| Crystal | System | Theory | Remark | Solute binding energy at the most stable site relative to a substitutional site in bulk CuAl2, negative if bound [eV] |
|---|---|---|---|---|
| Ti substituting for Cu at the (211) twin boundary in θ-CuAl2 | one solute atom per 0.74 nm² | r²SCAN | not checked against measurements; a lower, rearranged form isn't counted | -0.73 |